HSE06 predicts that the Zn4P6N12S (211) surface in I-43m (half a layer of N termination above N and 3 Zn, from the bulk band edges) has an IP of 7.85 eV.